Simulation summary

We ran r2SCAN on Ba2 Cu3 O7 Sc1 (Pmmm, #47) and found that its formation enthalpy is -1.99 eV per atom.